Computed values

| Formula | System | Theory | Shortest Pt-F distance (center to ligand) [Å] | Longest Pt-F distance (center to ligand) [Å] | Smallest F-Pt-F angle [degrees] | Largest F-Pt-F angle [degrees] |
|---|---|---|---|---|---|---|
| gaseous PtF5 | name: platinum pentafluoride | ωB97X-D3(BJ) | 1.844 | 1.858 | 90 | 176 |